First-principles data

According to SG4, TiVRuSi2 (Pmc21) (remark: doubtful: the cell and its end members may not have kept one structure) has an alloy formation enthalpy from the P4/mbm parent compounds Ti<sub>2</sub>RuSi<sub>2</sub> and V<sub>2</sub>RuSi<sub>2</sub> of 12.23 meV/atom.